When the SrPtAl4(001) surface [Pmma] is calculated with r²SCAN, the specific surface energy is 0.83 J/m². We ran r²SCAN on the Ti3N4(211) surface [Pm-3m] and found that its specific surface energy is 1.02 J/m². When the Sr3LuHfO5N(001) surface [Cc] is calculated with r²SCAN (remark: may be polar), the specific surface energy is 1.25 J/m². We ran r2SCAN+rVV10 on the Se7S2(100) surface [C2] and found that its specific surface energy is 0.17 J/m².